## La2Au3Sb [Pmm2]
r2SCAN results
unscreened intraband plasma energy: 3.03 eV
minimum unscreened plasma energy over polarizations: 2.02 eV
lowest plasmon frequency: 12.02 eV
α_s (opaque sample): 50 %
daylight transmission at 10 nm thickness: 30 %
spectral extent of optical hyperbolicity: 0.00 eV

## La5S7 [C2/m]
r²SCAN+rVV10 results
unscreened intraband plasma energy: 1.86 eV
minimum unscreened plasma energy over polarizations: 0.89 eV
lowest plasmon frequency: 1.06 eV
interband absorption edge: 2.23 eV
photon-energy span of the clear window above the plasmon: 1.17 eV
α_s (opaque sample): 79 %